{"compound": "monoclinic Ge2SnTe3", "space_group": "Cm", "system": "-2% isotropic strain within the (100) plane", "method": "HSE06@PBE", "calculated band gap [eV]": 0.29}